{"formula": "amorphous InGaZnO4", "case": "O atom (neighbours Ga at 1.84 Å (which has 4 O), Zn at 1.92 Å (3 O), Zn at 1.94 Å (5 O); 2.42 Å from the defect) at interstitial H (charge 0; as H on metal; nearest metals Zn at 1.7 Å, Zn at 2.0 Å, Ga at 2.7 Å, Zn at 2.9 Å and In at 3.2 Å)", "xc": "LAK on r2SCAN geometries", "remark": "a learned potential made the glass; this form is never the stable one in HSE06", "Fermi contact coupling A_iso of ¹⁷O [MHz]": -38.4, "¹⁷O hyperfine coupling A_xx (smallest-magnitude principal value) [MHz]": -13.4, "intermediate-magnitude ¹⁷O A-tensor principal component [MHz]": -13.6, "largest-magnitude principal value of the ¹⁷O hyperfine tensor [MHz]": -88.2}